DFT results

GGA-PBE gives HfSnO₄ (110) (space group I4₁md) (film thickness 9.6 Å) an ionization energy of 7.81 eV.
LDA predicts that BaAg₂TiSe₄ (001) (space group I222) (film thickness 12.6 Å) has an ionization energy of 5.24 eV.